Computed values

amorphous InGaZnO4 quenched at 3 K/ps, O atom (bonded to 1 In, 1 Ga and 2 Zn; 2.75 Å from the defect) at interstitial H (charge +1; as a hydroxyl; nearest metals Ga at 2.3 Å, Ga at 2.7 Å, In at 2.8 Å, Zn at 2.9 Å and In at 3.0 Å); r2SCAN meta-GGA (remark: such values missed their lab check; a learned potential made the glass; includes a lasting rearrangement of the glass); C_Q(¹⁷O): 3.62 MHz; quadrupolar asymmetry: 0.56